Relaxed structures from a DFT study of Mo on Ga's site in GaP (F-43m)

They can include metastable forms and reference structures, such as a clean host or a free molecule. Learned potentials proposed many of the starting structures, and made any amorphous part.

A periodic cell (Ga127MoP128, charge +1, net moment 2 μB), relaxed in DD-r2SCAN (10.7% exact exchange):
256
Lattice="-10.8878 10.8878 10.8878 10.8878 -10.8878 10.8878 10.8878 10.8878 -10.8878" pbc="T T T"
Ga 10.862 8.144 -8.144
Ga 8.143 10.862 -8.144
P 6.802 6.803 -6.803
P 12.251 6.803 -6.803
P 9.524 9.525 -6.794
P 6.802 12.252 -6.803
Ga 5.44 5.441 -5.441
Ga 10.882 5.441 -5.441
Ga 8.158 8.159 -5.434
Ga 5.44 10.882 -5.441
P 6.803 4.082 -4.082
P 12.248 4.084 -4.084
P 4.081 6.804 -4.082
P 9.526 6.803 -4.08
P 6.803 9.526 -4.08
P 4.083 12.249 -4.084
Ga 5.448 2.72 -2.72
Ga 10.886 2.722 -2.722
Ga 16.321 2.729 -2.729
Ga 2.719 5.449 -2.72
Ga 8.164 5.441 -2.719
Ga 13.606 5.446 -2.723
Ga 5.441 8.165 -2.719
Ga 10.886 8.165 -2.718
Ga 2.722 10.887 -2.722
Ga 8.164 10.886 -2.718
Ga 5.446 13.607 -2.723
Ga 2.729 16.322 -2.729
P 1.368 1.368 -1.368
P 6.808 1.361 -1.361
P 12.247 1.361 -1.361
P 17.681 1.363 -1.363
P 4.084 4.085 -1.364
P 9.527 4.083 -1.36
P 14.967 4.085 -1.362
P 1.36 6.809 -1.361
P 6.804 6.804 -1.361
P 12.248 6.805 -1.36
P 4.082 9.528 -1.36
P 9.526 9.526 -1.36
P 1.361 12.248 -1.361
P 6.804 12.248 -1.36
P 4.084 14.968 -1.362
P 1.362 17.682 -1.363
Mo -0.001 0 0
Ga 5.455 0 0
Ga 10.887 0 0
Ga 16.32 0 0
Ga 2.743 2.744 0.025
Ga 8.169 2.723 0.002
Ga 13.606 2.723 -0.001
Ga 5.447 5.447 0.006
Ga 10.887 5.444 0
Ga -0.001 5.455 0
Ga 2.722 8.169 0.002
Ga 8.165 8.166 0.001
Ga -0.001 10.888 0
Ga 5.443 10.888 0
Ga 2.722 13.606 -0.001
Ga -0.001 16.32 0
P 1.368 -1.368 1.368
P 6.808 -1.361 1.361
P 12.247 -1.361 1.362
P 17.681 -1.363 1.363
P -1.369 1.368 1.368
P 4.094 1.363 1.363
P 9.527 1.361 1.362
P 14.966 1.361 1.361
P 1.362 4.094 1.363
P 6.807 4.085 1.362
P 12.248 4.083 1.361
P -1.362 6.809 1.361
P 4.084 6.808 1.362
P 9.527 6.805 1.36
P 1.361 9.528 1.362
P 6.804 9.527 1.36
P -1.362 12.248 1.362
P 4.082 12.248 1.361
P 1.36 14.967 1.361
P -1.363 17.682 1.363
Ga 5.448 -2.72 2.72
Ga 10.886 -2.722 2.722
Ga 16.321 -2.729 2.729
Ga 2.743 0.025 2.744
Ga 8.169 0.001 2.723
Ga 13.606 -0.001 2.723
Ga 0.025 2.744 2.744
Ga 5.453 2.729 2.729
Ga 10.888 2.722 2.722
Ga 16.326 2.72 2.72
Ga -2.72 5.449 2.72
Ga 8.168 5.446 2.723
Ga 13.61 5.441 2.719
Ga 2.729 5.454 2.729
Ga 0.001 8.169 2.723
Ga 5.446 8.169 2.723
Ga 10.889 8.165 2.719
Ga -2.723 10.887 2.722
Ga 2.722 10.889 2.722
Ga 8.164 10.889 2.719
Ga -0.002 13.606 2.723
Ga 5.441 13.611 2.719
Ga -2.73 16.322 2.729
Ga 2.719 16.327 2.72
P 6.803 -4.082 4.082
P 12.248 -4.084 4.084
P 4.084 -1.364 4.085
P 9.527 -1.361 4.083
P 14.967 -1.362 4.085
P 1.362 1.363 4.094
P 6.807 1.362 4.085
P 12.248 1.361 4.083
P -1.364 4.085 4.085
P 4.085 4.085 4.085
P 9.526 4.084 4.084
P 14.971 4.082 4.082
P -4.082 6.804 4.082
P 1.361 6.808 4.085
P 6.805 6.806 4.084
P 12.249 6.803 4.08
P -1.361 9.528 4.083
P 4.083 9.527 4.084
P 9.526 9.527 4.079
P -4.084 12.249 4.084
P 1.36 12.248 4.083
P 6.803 12.25 4.08
P -1.362 14.968 4.085
P 4.081 14.972 4.082
Ga 5.44 -5.441 5.441
Ga 10.882 -5.441 5.441
Ga 2.719 -2.72 5.449
Ga 8.164 -2.719 5.442
Ga 13.606 -2.723 5.447
Ga 5.447 0.006 5.447
Ga 10.887 0 5.444
Ga -2.721 2.72 5.449
Ga 8.168 2.723 5.447
Ga 13.61 2.719 5.442
Ga -5.442 5.441 5.441
Ga 0.005 5.447 5.447
Ga 5.446 5.447 5.447
Ga 10.893 5.441 5.441
Ga -2.72 8.165 5.442
Ga 2.723 8.169 5.447
Ga 8.167 8.168 5.439
Ga -5.441 10.882 5.441
Ga -0.001 10.888 5.444
Ga 5.44 10.893 5.441
Ga -2.724 13.607 5.447
Ga 2.718 13.611 5.442
Ga -0.001 0 5.456
Ga 2.729 2.729 5.454
P 6.802 -6.803 6.803
P 12.251 -6.803 6.803
P 4.081 -4.082 6.804
P 9.526 -4.08 6.803
P 1.36 -1.361 6.809
P 6.804 -1.361 6.804
P 12.248 -1.36 6.805
P -1.362 1.361 6.809
P 4.084 1.362 6.808
P 9.527 1.36 6.805
P -4.082 4.082 6.804
P 1.361 4.085 6.808
P 6.805 4.084 6.806
P 12.249 4.08 6.803
P -6.803 6.803 6.803
P -1.361 6.804 6.804
P 4.083 6.806 6.806
P 9.523 6.803 6.803
P -4.08 9.526 6.803
P 1.36 9.527 6.805
P 6.802 9.524 6.803
P -1.361 12.248 6.805
P 4.079 12.249 6.803
P -6.804 12.252 6.803
Ga 10.862 -8.144 8.144
Ga 10.913 8.144 8.144
Ga -8.145 10.862 8.144
Ga 8.143 10.913 8.144
Ga 8.158 -5.434 8.159
Ga 5.441 -2.719 8.165
Ga 10.886 -2.719 8.165
Ga 2.722 0.001 8.169
Ga 8.165 0.001 8.166
Ga 0.001 2.723 8.169
Ga 5.446 2.723 8.169
Ga 10.889 2.719 8.165
Ga -2.72 5.441 8.165
Ga 2.722 5.446 8.169
Ga 8.167 5.439 8.168
Ga -5.435 8.159 8.159
Ga 0 8.166 8.166
Ga 5.439 8.168 8.168
Ga -2.719 10.886 8.165
Ga 2.718 10.889 8.165
P 9.524 -6.794 9.525
P 6.803 -4.08 9.526
P 4.082 -1.361 9.528
P 9.526 -1.36 9.527
P 1.361 1.361 9.528
P 6.805 1.36 9.527
P -1.361 4.083 9.528
P 4.083 4.084 9.527
P 9.526 4.079 9.527
P -4.08 6.803 9.526
P 1.36 6.805 9.527
P 6.802 6.803 9.524
P -6.794 9.525 9.525
P -1.361 9.526 9.526
P 4.079 9.527 9.527
P 9.519 9.52 9.52
Ga 8.143 -8.144 10.863
Ga 5.44 -5.441 10.882
Ga 2.722 -2.722 10.887
Ga 8.164 -2.719 10.887
Ga -0.001 0 10.888
Ga 5.443 0 10.888
Ga -2.723 2.722 10.887
Ga 2.722 2.722 10.889
Ga 8.164 2.718 10.889
Ga -5.441 5.441 10.882
Ga -0.001 5.444 10.888
Ga 5.44 5.441 10.894
Ga -8.145 8.144 10.863
Ga 8.143 8.144 10.913
Ga -2.719 8.165 10.887
Ga 2.718 8.165 10.889
P 4.083 -4.084 12.249
P 1.361 -1.362 12.248
P 6.804 -1.36 12.249
P -1.362 1.361 12.248
P 4.082 1.361 12.248
P -4.084 4.084 12.249
P 1.36 4.083 12.248
P 6.803 4.08 12.25
P -1.361 6.805 12.249
P 4.079 6.803 12.25
P 6.802 -6.803 12.252
P -6.804 6.803 12.252
Ga 5.446 -2.723 13.607
Ga 2.722 -0.001 13.607
Ga -0.002 2.723 13.607
Ga 5.441 2.719 13.611
Ga -2.724 5.446 13.607
Ga 2.718 5.441 13.611
P 4.084 -1.362 14.968
P 1.36 1.361 14.967
P -1.362 4.085 14.968
P 4.081 4.082 14.972
Ga 2.729 -2.729 16.322
Ga -0.001 0 16.32
Ga -2.73 2.729 16.322
Ga 2.719 2.72 16.327
P 1.362 -1.363 17.682
P -1.363 1.363 17.682

A periodic cell (Ga127MoP128, net moment 1 μB), relaxed in DD-r2SCAN (10.7% exact exchange):
256
Lattice="-10.8878 10.8878 10.8878 10.8878 -10.8878 10.8878 10.8878 10.8878 -10.8878" pbc="T T T"
Ga 10.888 8.158 -8.152
Ga 8.157 10.889 -8.152
P 6.804 6.805 -6.804
P 12.25 6.8 -6.794
P 9.524 9.525 -6.799
P 6.799 12.25 -6.794
Ga 5.443 5.444 -5.444
Ga 10.886 5.44 -5.437
Ga 8.164 8.165 -5.441
Ga 5.439 10.886 -5.437
P 6.803 4.082 -4.082
P 12.249 4.08 -4.08
P 4.082 6.804 -4.082
P 9.525 6.803 -4.08
P 6.803 9.525 -4.08
P 4.08 12.249 -4.08
Ga 10.887 2.72 -2.72
Ga 16.331 2.722 -2.723
Ga 8.164 5.442 -2.72
Ga 13.609 5.443 -2.72
Ga 5.442 8.165 -2.72
Ga 10.887 8.165 -2.72
Ga 2.719 10.888 -2.72
Ga 8.165 10.887 -2.72
Ga 5.442 13.61 -2.72
Ga 2.721 16.331 -2.723
P 6.803 1.36 -1.362
P 12.249 1.36 -1.36
P 4.08 4.08 -1.362
P 9.526 4.081 -1.36
P 14.971 4.082 -1.36
P 1.359 6.804 -1.362
P 6.802 6.803 -1.36
P 12.248 6.804 -1.36
P 4.081 9.526 -1.36
P 9.526 9.526 -1.36
P 1.359 12.25 -1.36
P 6.804 12.249 -1.36
P 4.081 14.971 -1.36
Mo -0.001 0 0
Ga 5.442 0 0
Ga 10.887 0 0
Ga 16.332 0 0
Ga 2.726 2.727 0.013
Ga 8.164 2.721 0
Ga 13.61 2.721 0.001
Ga -0.001 5.443 0
Ga 5.442 5.442 0.001
Ga 10.887 5.443 0
Ga 2.72 8.165 0
Ga 8.164 8.165 0
Ga -0.001 10.888 0
Ga 5.442 10.888 0
Ga 2.72 13.611 0.001
Ga -0.001 16.333 0
P 1.359 -1.359 1.364
P 6.803 -1.36 1.362
P 12.249 -1.36 1.36
P 17.691 -1.359 1.365
P -1.36 1.359 1.364
P 4.084 1.359 1.365
P 9.525 1.36 1.36
P 14.971 1.36 1.362
P 1.358 4.084 1.365
P 6.804 4.082 1.361
P 12.249 4.081 1.36
P -1.361 6.804 1.362
P 4.081 6.804 1.361
P 9.526 6.804 1.36
P 1.359 9.526 1.361
P 6.804 9.527 1.36
P -1.361 12.25 1.361
P 4.081 12.249 1.36
P 1.359 14.972 1.362
P -1.359 17.691 1.365
Ga 5.442 -2.719 2.724
Ga 10.887 -2.72 2.72
Ga 16.331 -2.722 2.724
Ga 2.729 -0.001 2.735
Ga 8.165 0 2.723
Ga 13.61 0 2.723
Ga -0.002 2.73 2.735
Ga 5.444 2.722 2.724
Ga 10.887 2.72 2.72
Ga 16.332 2.719 2.724
Ga -2.72 5.443 2.724
Ga 2.721 5.444 2.724
Ga 8.165 5.443 2.72
Ga 13.61 5.442 2.721
Ga 0 8.165 2.723
Ga 5.442 8.166 2.72
Ga 10.888 8.165 2.721
Ga -2.721 10.888 2.72
Ga 2.719 10.888 2.72
Ga 8.165 10.888 2.721
Ga -0.001 13.61 2.723
Ga 5.442 13.611 2.721
Ga -2.722 16.331 2.724
Ga 2.719 16.333 2.724
P 6.803 -4.082 4.083
P 12.249 -4.08 4.08
P 4.087 -1.362 4.094
P 9.526 -1.361 4.083
P 14.97 -1.361 4.085
P 1.362 1.363 4.089
P 6.805 1.361 4.085
P 12.248 1.361 4.083
P -1.363 4.088 4.094
P 4.082 4.083 4.084
P 9.526 4.08 4.08
P 14.971 4.082 4.083
P -4.083 6.804 4.083
P 1.361 6.805 4.085
P 6.803 6.803 4.08
P 12.25 6.803 4.08
P -1.361 9.527 4.083
P 4.08 9.526 4.08
P 9.527 9.527 4.08
P -4.081 12.249 4.08
P 1.36 12.249 4.083
P 6.803 12.25 4.08
P -1.362 14.97 4.085
P 4.082 14.972 4.083
Ga 5.443 -5.444 5.444
Ga 8.165 -2.721 5.443
Ga 13.609 -2.722 5.445
Ga -0.001 0 5.446
Ga 10.887 0 5.444
Ga 2.722 2.723 5.447
Ga 8.166 2.722 5.445
Ga 13.61 2.721 5.443
Ga -5.445 5.444 5.444
Ga 5.443 5.444 5.444
Ga 10.889 5.44 5.438
Ga -2.722 8.166 5.443
Ga 2.722 8.167 5.445
Ga 8.165 8.165 5.437
Ga -0.001 10.888 5.444
Ga 5.439 10.89 5.438
Ga -2.723 13.609 5.445
Ga 2.721 13.61 5.444
Ga 2.722 -2.723 5.451
Ga 5.447 0.002 5.451
Ga -2.723 2.723 5.451
Ga 0.001 5.448 5.451
P 6.804 -6.805 6.804
P 4.084 -4.084 6.808
P 9.526 -4.083 6.803
P 1.36 -1.361 6.808
P 6.807 -1.361 6.808
P 12.248 -1.361 6.805
P -1.361 1.361 6.808
P 4.084 1.362 6.808
P 9.527 1.361 6.805
P -4.085 4.084 6.808
P 1.362 4.084 6.808
P 6.805 4.084 6.805
P 12.248 4.083 6.803
P -6.806 6.805 6.804
P -1.362 6.807 6.808
P 4.083 6.805 6.805
P 9.525 6.8 6.794
P -4.083 9.527 6.803
P 1.36 9.527 6.805
P 6.799 9.525 6.794
P -1.362 12.248 6.805
P 4.082 12.249 6.803
Ga 8.166 -5.443 8.165
Ga 13.607 -5.445 8.164
Ga 5.444 -2.722 8.168
Ga 10.887 -2.723 8.165
Ga 2.722 0 8.168
Ga 8.167 0 8.168
Ga 0 2.723 8.168
Ga 5.445 2.723 8.168
Ga 10.888 2.723 8.165
Ga -2.723 5.445 8.168
Ga 2.722 5.446 8.168
Ga 8.168 5.445 8.164
Ga -5.444 8.166 8.165
Ga 0 8.168 8.168
Ga 5.444 8.168 8.164
Ga 10.886 8.158 8.153
Ga -2.723 10.887 8.165
Ga 2.722 10.888 8.165
Ga 8.157 10.887 8.153
Ga -5.445 13.607 8.164
P 9.528 -6.803 9.523
P 6.806 -4.084 9.527
P 4.083 -1.361 9.528
P 9.527 -1.362 9.528
P 1.361 1.362 9.528
P 6.806 1.361 9.528
P -1.362 4.084 9.528
P 4.084 4.085 9.528
P 9.527 4.084 9.526
P -4.084 6.806 9.527
P 1.361 6.806 9.528
P 6.807 6.807 9.526
P 12.246 6.803 9.523
P -6.804 9.529 9.523
P -1.362 9.528 9.528
P 4.083 9.528 9.526
P 9.528 9.529 9.525
P 6.803 12.247 9.523
Ga 8.161 -8.161 10.875
Ga 5.445 -5.446 10.887
Ga 2.722 -2.723 10.888
Ga 8.166 -2.723 10.889
Ga -0.001 0 10.888
Ga 5.445 0 10.888
Ga -2.724 2.723 10.888
Ga 2.722 2.723 10.888
Ga 8.166 2.723 10.888
Ga -5.446 5.446 10.887
Ga -0.001 5.445 10.888
Ga 5.445 5.446 10.889
Ga -8.162 8.161 10.875
Ga -2.724 8.167 10.889
Ga 2.722 8.167 10.888
Ga 8.161 8.161 10.901
P 4.084 -4.085 12.248
P 1.361 -1.362 12.248
P 6.806 -1.361 12.248
P -1.362 1.362 12.248
P 4.083 1.361 12.248
P -4.085 4.085 12.248
P 1.36 4.084 12.248
P 6.806 4.084 12.249
P -1.362 6.806 12.248
P 4.083 6.806 12.249
P 6.807 -6.807 12.251
P -6.808 6.807 12.251
Ga 5.445 -2.723 13.608
Ga 2.722 0 13.609
Ga -0.001 2.723 13.609
Ga 5.444 2.722 13.608
Ga -2.724 5.446 13.608
Ga 2.722 5.445 13.608
P 4.084 -1.362 14.968
P 1.36 1.361 14.968
P -1.363 4.084 14.968
P 4.084 4.084 14.968
Ga 2.722 -2.723 16.329
Ga -0.001 0 16.33
Ga 5.447 -0.002 16.325
Ga -2.723 2.723 16.329
Ga 2.722 2.723 16.325
Ga -0.002 5.448 16.325
P 1.362 -1.363 17.687
P -1.363 1.363 17.687
P 4.087 1.362 17.682
P 1.362 4.088 17.682
Ga 2.729 0.001 19.041
Ga 0.001 2.73 19.041
P 1.359 1.359 20.412

A periodic cell (Ga127MoP128, charge -1), relaxed in DD-r2SCAN (10.7% exact exchange):
256
Lattice="-10.8878 10.8878 10.8878 10.8878 -10.8878 10.8878 10.8878 10.8878 -10.8878" pbc="T T T"
Ga 10.903 8.169 -8.169
Ga 8.168 10.903 -8.169
P 6.806 6.807 -6.806
P 12.249 6.798 -6.797
P 9.526 9.526 -6.808
P 6.797 12.249 -6.797
Ga 8.171 8.171 -5.45
Ga 5.446 5.447 -5.447
Ga 10.89 5.441 -5.441
Ga 5.44 10.89 -5.441
P 6.806 4.084 -4.084
P 12.248 4.079 -4.079
P 4.084 6.806 -4.084
P 9.526 6.805 -4.083
P 6.804 9.527 -4.083
P 4.079 12.249 -4.079
Ga 5.442 2.724 -2.724
Ga 10.888 2.72 -2.719
Ga 16.338 2.716 -2.716
Ga 2.723 5.443 -2.724
Ga 8.167 5.445 -2.723
Ga 13.611 5.442 -2.72
Ga 5.445 8.167 -2.723
Ga 10.888 8.167 -2.725
Ga 2.719 10.888 -2.719
Ga 8.166 10.889 -2.725
Ga 5.442 13.611 -2.72
Ga 2.716 16.338 -2.716
P 6.801 1.361 -1.36
P 12.25 1.36 -1.359
P 17.696 1.362 -1.361
P 4.09 4.09 -1.361
P 9.526 4.082 -1.36
P 14.971 4.083 -1.361
P 1.36 6.802 -1.36
P 6.808 6.808 -1.361
P 12.248 6.806 -1.361
P 4.082 9.526 -1.36
P 9.527 9.528 -1.362
P 6.805 12.248 -1.361
P 1.359 12.25 -1.359
P 4.082 14.972 -1.361
P 1.361 17.696 -1.361
P 1.348 1.349 -1.348
Mo -0.001 0 0
Ga 5.432 0 0
Ga 10.887 0 0
Ga 16.342 0 0
Ga 2.718 2.719 -0.015
Ga 8.162 2.721 -0.001
Ga 13.613 2.721 0.002
Ga -0.001 5.433 0
Ga 5.446 5.447 -0.002
Ga 10.887 5.444 0
Ga 2.721 8.162 -0.001
Ga 8.168 8.168 0
Ga -0.001 10.888 0
Ga 5.443 10.888 0
Ga 2.721 13.613 0.002
Ga -0.001 16.343 0
P 1.348 -1.349 1.349
P -1.349 1.349 1.349
P 6.801 -1.361 1.361
P 12.25 -1.36 1.36
P 17.696 -1.362 1.362
P 4.079 1.362 1.362
P 9.525 1.36 1.36
P 14.973 1.361 1.361
P 1.361 4.079 1.362
P 6.803 4.083 1.361
P 12.249 4.082 1.361
P -1.361 6.802 1.361
P 4.082 6.804 1.361
P 9.527 6.806 1.362
P 1.359 9.525 1.36
P 6.805 9.527 1.362
P 4.082 12.249 1.361
P -1.36 12.25 1.36
P 1.36 14.974 1.361
P -1.362 17.696 1.362
Ga 5.442 -2.724 2.724
Ga 10.888 -2.72 2.72
Ga 16.338 -2.716 2.717
Ga 2.718 -0.016 2.719
Ga 8.162 -0.001 2.722
Ga 13.613 0.001 2.722
Ga -0.016 2.719 2.719
Ga 5.437 2.716 2.717
Ga 10.887 2.72 2.72
Ga 16.332 2.724 2.724
Ga -2.725 5.443 2.724
Ga 2.716 5.437 2.717
Ga 8.164 5.443 2.721
Ga 13.608 5.445 2.724
Ga -0.002 8.162 2.722
Ga 5.442 8.164 2.721
Ga 10.886 8.167 2.726
Ga -2.72 10.888 2.72
Ga 2.719 10.887 2.72
Ga 8.166 10.887 2.726
Ga 0.001 13.613 2.722
Ga 5.445 13.608 2.724
Ga -2.717 16.338 2.717
Ga 2.723 16.333 2.724
P 6.806 -4.084 4.085
P 12.248 -4.079 4.08
P 4.09 -1.362 4.091
P 9.526 -1.361 4.083
P 14.971 -1.361 4.083
P 1.361 1.362 4.08
P 6.803 1.361 4.083
P 12.249 1.361 4.083
P -1.362 4.09 4.09
P 4.08 4.081 4.081
P 9.526 4.079 4.08
P 14.969 4.084 4.085
P -4.085 6.807 4.085
P 1.36 6.804 4.083
P 6.803 6.804 4.082
P 12.248 6.805 4.084
P -1.361 9.526 4.083
P 4.079 9.527 4.08
P 9.527 9.527 4.086
P -4.08 12.249 4.08
P 1.36 12.249 4.083
P 6.804 12.249 4.084
P -1.362 14.972 4.083
P 4.084 14.969 4.085
Ga 5.446 -5.447 5.447
Ga 10.89 -5.441 5.441
Ga 2.723 -2.724 5.443
Ga 8.167 -2.723 5.446
Ga 13.611 -2.72 5.443
Ga -0.001 0 5.433
Ga 5.446 -0.002 5.447
Ga 10.887 0 5.444
Ga -2.725 2.724 5.443
Ga 2.716 2.716 5.438
Ga 8.164 2.721 5.443
Ga 13.608 2.723 5.446
Ga -5.448 5.447 5.447
Ga -0.003 5.447 5.447
Ga 5.44 5.441 5.441
Ga 10.885 5.441 5.441
Ga -2.724 8.167 5.446
Ga 2.72 8.164 5.443
Ga 8.163 8.164 5.446
Ga -5.442 10.89 5.441
Ga -0.001 10.888 5.444
Ga 5.44 10.885 5.441
Ga -2.721 13.611 5.443
Ga 2.723 13.608 5.446
P 6.806 -6.807 6.807
P 12.249 -6.798 6.798
P 4.084 -4.084 6.807
P 9.526 -4.084 6.805
P 1.36 -1.361 6.802
P 6.808 -1.361 6.809
P 12.248 -1.361 6.806
P -1.361 1.361 6.802
P 4.082 1.361 6.804
P 9.527 1.361 6.806
P -4.085 4.084 6.807
P 1.36 4.083 6.804
P 6.803 4.081 6.804
P 12.248 4.084 6.805
P -6.807 6.807 6.807
P -1.362 6.808 6.809
P 4.081 6.804 6.804
P 9.526 6.798 6.798
P -4.084 9.527 6.805
P 1.361 9.527 6.806
P 6.797 9.526 6.798
P -6.798 12.249 6.798
P -1.362 12.248 6.806
P 4.083 12.249 6.805
Ga 10.903 -8.169 8.169
Ga 8.171 -5.45 8.172
Ga 5.445 -2.723 8.168
Ga 10.888 -2.725 8.167
Ga 2.721 -0.001 8.163
Ga 8.168 -0.001 8.169
Ga -0.002 2.721 8.163
Ga 5.442 2.721 8.165
Ga 10.886 2.725 8.167
Ga -2.724 5.445 8.168
Ga 2.72 5.443 8.165
Ga 8.163 5.445 8.164
Ga -5.451 8.171 8.172
Ga -0.001 8.168 8.169
Ga 5.445 8.164 8.164
Ga 10.872 8.169 8.169
Ga -8.17 10.903 8.169
Ga -2.726 10.889 8.167
Ga 2.725 10.887 8.167
Ga 8.168 10.872 8.169
P 9.526 -6.809 9.527
P 6.804 -4.084 9.527
P 4.082 -1.361 9.527
P 9.528 -1.362 9.529
P 1.359 1.36 9.526
P 6.805 1.361 9.528
P -1.361 4.082 9.527
P 4.079 4.079 9.527
P 9.527 4.086 9.528
P -4.084 6.805 9.527
P 1.361 6.806 9.528
P 6.797 6.798 9.527
P -6.809 9.526 9.527
P -1.363 9.528 9.528
P 4.085 9.527 9.528
P 9.539 9.539 9.54
Ga 8.168 -8.169 10.904
Ga 5.44 -5.441 10.891
Ga 2.719 -2.72 10.889
Ga 8.166 -2.725 10.889
Ga -0.001 0 10.888
Ga 5.443 0 10.888
Ga -2.72 2.72 10.889
Ga 2.719 2.72 10.888
Ga 8.166 2.725 10.887
Ga -5.442 5.441 10.891
Ga -0.001 5.444 10.888
Ga 5.44 5.441 10.886
Ga -8.17 8.169 10.904
Ga -2.726 8.167 10.889
Ga 2.725 8.167 10.887
Ga 8.168 8.169 10.873
P 6.797 -6.798 12.25
P 4.079 -4.079 12.249
P 6.805 -1.361 12.249
P 4.082 1.361 12.25
P -4.08 4.079 12.249
P 1.36 4.082 12.25
P 6.804 4.084 12.249
P -6.798 6.798 12.25
P -1.362 6.805 12.249
P 4.083 6.805 12.249
P 1.359 -1.36 12.251
P -1.36 1.36 12.251
Ga 5.442 -2.72 13.612
Ga 2.721 0.001 13.614
Ga 0.001 2.721 13.614
Ga 5.445 2.723 13.609
Ga -2.721 5.442 13.612
Ga 2.723 5.445 13.609
P 4.082 -1.361 14.972
P 1.36 1.361 14.974
P -1.362 4.083 14.972
P 4.084 4.084 14.97
Ga 2.716 -2.716 16.339
Ga -0.001 0 16.343
Ga -2.717 2.716 16.339
Ga 2.723 2.724 16.333
P 1.361 -1.362 17.697
P -1.362 1.362 17.697
